Computed values

* a-InGaZnO4, point defect Sn_{In}, site-averaged: DFT (r2SCAN) (remark: the same calculation in HSE06 failed its lab check; a learned potential made the glass; only 2 of 6 sites gave a value) (+1/0) CTL above the VBM 2.53 eV, (0/−1) CTL above the VBM 1.58 eV